DFT results

formula & symmetry & case & theory & result \\
\hline
beta-CdP$_{2}$ & P4$_{3}$2$_{1}$2 & point defect Cu$_{i}$ & the study of a defect (r2SCAN, against HSE06's band edges) & defect's formation energy in mid-gap, under the growth that favours it 1.40 eV; interstitial's formation energy in mid-gap, from its element 1.35 eV \\
tetragonal ordered Hg$_{0.4}$Cd$_{0.4}$Zn$_{0.2}$Se & I$\bar{4}$m2 & point defect Cu$_{i}$ & the study of a defect (r2SCAN+rVV10, against HSE06's band edges) & defect's formation energy in mid-gap, under the growth that favours it 0.44 eV; interstitial's formation energy in mid-gap, from its element 0.44 eV \\
Pb3ZrTi2O9 & Pmm2 & N on O's site & the study of a defect (r2SCAN, against HSE06's band edges) & defect's formation energy in mid-gap, under the growth that favours it 2.52 eV \\
orthorhombic MgCd$_{2}$S$_{3}$ & Cmc2$_{1}$ & point defect Vac$_{S}$ & the study of a defect (r2SCAN, against HSE06's band edges) & defect's formation energy in mid-gap, under the growth that favours it 1.47 eV \\
cubic La$_{3}$Sb$_{5}$O$_{12}$ & I$\bar{4}$3m & point defect Hg$_{Sb}$ & the study of a defect (r2SCAN, against HSE06's band edges) & defect's formation energy in mid-gap, under the growth that favours it 2.12 eV; defect's formation energy in mid-gap on its cheapest site, under the growth that favours it 2.12 eV \\
hexagonal ordered W$_{0.75}$Mo$_{0.25}$Se$_{2}$ & P$\bar{6}$m2 & point defect Ta$_{W}$ & the study of a defect (r2SCAN+rVV10, against HSE06's band edges) & defect's formation energy in mid-gap, under the growth that favours it -0.29 eV \\
Ge2As2Se5 & P-3m1 & Sn on As's site & the study of a defect (r2SCAN+rVV10, against HSE06's band edges) & defect's formation energy in mid-gap, under the growth that favours it -0.12 eV; defect's formation energy in mid-gap on its cheapest site, under the growth that favours it -0.12 eV \\
cubic Zn$_{2}$Ti$_{3}$O$_{8}$ & P4$_{3}$32 & point defect Sc$_{Ti}$ & the study of a defect (r2SCAN, against HSE06's band edges, with one trapped carrier's self-interaction removed) & defect's formation energy in mid-gap, under the growth that favours it 0.74 eV; defect's formation energy in mid-gap on its cheapest site, under the growth that favours it 0.74 eV \\